Calculated properties

compound, symmetry, system, functional, electronic density of states near the Fermi level (within about 0.4 eV) [states/eV per atom]
Nb3Te, Pm-3n, "As substituting for Nb, 8.33% As", HISS, 0.393